bare Si(100) p(2x2) slab with tilted dimers, one impact of a neutral 50 eV Kr atom, normal incidence, impact parameter 1.79 Å to a topmost Si and 0.84 Å to a second Si 1.4 Å below the top, T = 0 K, at maximum force on the projectile; r2SCAN molecular dynamics (remark: one trajectory, not a mean); force on the projectile 25.8 eV/Å; distance from the projectile to the nearest Si atom 1.74 Å; depth of the projectile (below the host's highest atom, negative above it) 0.32 Å; kinetic energy of the projectile 30.69 eV
a single Pb adatom on Cu(111); transition-state theory on RPBE with r2SCAN+rVV10's prefactor (remark: the same calculation in r2SCAN+rVV10 missed its lab check on barriers; only a scale, as the barrier is under 3 kT); rate per path of hopping in the easiest direction (25 °C) 1.8e+11 s⁻¹; rate per path of hopping in the easiest direction (100 °C) 2.4e+11 s⁻¹; rate per path of hopping in the easiest direction (250 °C) 3.3e+11 s⁻¹; rate per path of hopping in the easiest direction (400 °C) 4e+11 s⁻¹